At the r2SCAN+rVV10 level, LaNi2GeSb [P4/nmm] shows an energy of formation of -0.67 eV/atom.

According to r2SCAN+rVV10, LaTaO4 (lanthanum tantalate) [Cmc2_1] has a net moment of 0.00 μB/atom.

At the Boltzmann equation in r2SCAN+U level, Ca2TaMoO6 [P2_1/m] (remark: without scattering by spins) shows a ratio of the best direction's lattice thermal conductivity to the worst's at 300 K by the Boltzmann equation in r2SCAN+U of 1.07, a lattice thermal conductivity in its worst direction at 300 K by the Boltzmann equation in r2SCAN+U of 5.22 W/(m K), a mean lattice thermal conductivity at 300 K by the Boltzmann equation in r2SCAN+U of 5.38 W/(m K) and a mean lattice thermal conductivity in r2SCAN+U at 300 K in grains of 50 nm of 3.4 W/(m K).

At the anisotropic Eliashberg theory in r2SCAN level, V3Mo3Si2 [R32] shows a superconducting temperature by anisotropic Eliashberg theory in r2SCAN, with any correction for spin-orbit coupling of 0.2 K.